Simulation summary

According to PBE, Mg2SeTe (No. 123) (superlattice with 3/3 periodicity) has a volume of 23.9 Å³/atom.